Calculated properties

- CoC4N2H8O4 (space group C2/m), sheet, 2 layers: HSE06+D3 conduction band minimum below the vacuum level 2.51 eV
- VW2CN2 (space group P3m1): DFT (r2SCAN) unit-cell edge length a 2.859 Å, unit cell dimension c 8.337 Å
- TaAsO5 (space group P4/n), (100) slab, film 13.3 angstroms in thickness: r²SCAN+D3(BJ) surface formation energy 1.39 J/m^2
- HfSn3S6Se2 (space group Pm): mTASK calculated largest Eg near the Fermi energy 0.626 eV, calculated highest occupied to lowest unoccupied eigenvalue gap 0.626 eV
- ordered Sr0.5Ca0.5CuCl4 (space group I422): PET-OMat-S (machine-learned potential) ΔHf -1.61 eV/atom
- K2NaCoN6O12 (space group Fm-3): DFT (r2SCAN) unit-cell edge length a 10.17 Å
- NbMo5PtAg (space group Pmm2), neutral Mo vacancy (VMo) (site 3 of 3), cell size N_atoms = 32: SOGGA11 electronic density of states near the Fermi level (within about 0.4 eV) 0.972 states/eV per atom
- Bi2Sb4S3Te6 (space group Cm), atomically thin sheet, 2-layer stack: r²SCAN+D3(BJ) harmonic average of the effective mass of holes over crystal directions 0.517 m₀